Simulation summary

According to GGA-PBEsol, Ti3TaSn2 [P-3m1] has a B$_0$ of 138 GPa.